Calculated properties

1. PbBi2Te4 [I-4m2, tetragonal]: PBE volume per atom 37 Å³/atom